Sn₈Rh₃Co (No. 89) was studied in PBEsol+DMFT, where its long-time d-shell moment in the paramagnet (maximum over sites) equals 0.254 μ_B, its max. instantaneous d moment equals 1.414 μ_B and its mass enhancement factor equals 1.194.
B2 CoTi (No. 221) (shear strain of +4.5% between the [001] and [110] directions) was studied in PBEsol+DMFT, where its long-time d-shell moment in the paramagnet (maximum over sites) equals 0.480 μ_B, its max. instantaneous d moment equals 1.626 μ_B and its mass enhancement factor equals 1.684.
hexagonal iron monogermanide (No. 191) (-1.5% (101̄0) biaxial strain) was studied in PBEsol+DMFT, where its long-time d-shell moment in the paramagnet (maximum over sites) equals 1.193 μ_B, its max. instantaneous d moment equals 2.005 μ_B and its mass enhancement factor equals 2.784.
InPd₃ (No. 71) was studied in PBEsol+DMFT, where its long-time d-shell moment in the paramagnet (maximum over sites) equals 0.017 μ_B, its max. instantaneous d moment equals 0.684 μ_B and its mass enhancement factor equals 1.041.